Calculated properties

rev-vdW-DF2 run on Sc8RuCu2 (C2/m), (110) surface, 13.4 Å film finished: D(E) averaged from about 0.2 eV below to about 0.2 eV above EF = 1.090 states/eV per atom
HSE06 run on MgIrGe (P4/nmm), (001) surface, 12.3 Å film finished: D(E) averaged from about 0.2 eV below to about 0.2 eV above EF = 0.367 states/eV per atom
rVV10 run on SnAsTe3 (R3m), freestanding sheet, 2 layers finished: D(E) averaged from about 0.2 eV below to about 0.2 eV above EF = 0.535 states/eV per atom
N12 run on Ag3Sn, thin film exposing the (100) face, about 9 Å thick ({11-20} on the underlying hexagonal axes) (remark: doubtful) finished: D(E) averaged from about 0.2 eV below to about 0.2 eV above EF = 0.457 states/eV per atom
HSE06 run on MoB, thin film exposing the (100) face, about 8 Å thick, with Ta for the outermost Mo finished: D(E) averaged from about 0.2 eV below to about 0.2 eV above EF = 0.448 states/eV per atom
PBEsol run on MgLaPd2Al (P4/nmm) finished: D(E) averaged from about 0.2 eV below to about 0.2 eV above EF = 0.623 states/eV per atom, polycrystalline shear modulus in the Voigt-Reuss-Hill approximation = 17.60 GPa, Hill-averaged Young's modulus = 49.33 GPa, elastic constant C11 = 101.9 GPa, elastic constant C12 = 62.16 GPa, elastic constant C13 = 81.99 GPa
GAM run on Lu2SnCl2 (P-3m1) finished: D(E) averaged from about 0.2 eV below to about 0.2 eV above EF = 0.268 states/eV per atom
v2-sregTM run on KSmS2 (R-3m) finished: D(E) averaged from about 0.2 eV below to about 0.2 eV above EF = 1.006 states/eV per atom, Fermi-surface average of vF = 0.568 10⁵ m/s, spin polarization ratio near the Fermi energy = 100 %, maximum site-projected spin moment = 5.014 μB
MS-PBEl run on PtGaSi, (101) film, about 10 Å thick (on the ordered crystal's own axes), with Sn for the outermost Ga (remark: doubtful) finished: D(E) averaged from about 0.2 eV below to about 0.2 eV above EF = 0.262 states/eV per atom
r2SCAN+SOC run on TiMo8 (C2/m) finished: D(E) averaged from about 0.2 eV below to about 0.2 eV above EF = 0.524 states/eV per atom
PBEsol run on Hf4Se (I-42d), (100) slab, 8.2 Å film finished: D(E) averaged from about 0.2 eV below to about 0.2 eV above EF = 1.200 states/eV per atom
HSE06 run on Ni3Sn2Sb2 (Cm), (010) surface, 8.1 Å film finished: D(E) averaged from about 0.2 eV below to about 0.2 eV above EF = 0.385 states/eV per atom
r²SCAN run on AuAg6Zn2 (C2/m), (110) slab, 11.4 Å film finished: D(E) averaged from about 0.2 eV below to about 0.2 eV above EF = 0.230 states/eV per atom
HSE06 run on Sc2Zn2Sn, thin film exposing the (100) face, about 10 Å thick (on the ordered crystal's own axes) finished: D(E) averaged from about 0.2 eV below to about 0.2 eV above EF = 0.503 states/eV per atom
HSE06 run on Au5Cu2 (C2/c), (100) slab, 12.6 Å film finished: D(E) averaged from about 0.2 eV below to about 0.2 eV above EF = 0.224 states/eV per atom
vdW-DF3-opt2 run on MgScIrNi (F-43m) finished: D(E) averaged from about 0.2 eV below to about 0.2 eV above EF = 0.380 states/eV per atom, Fermi-surface average of vF = 4.209 10⁵ m/s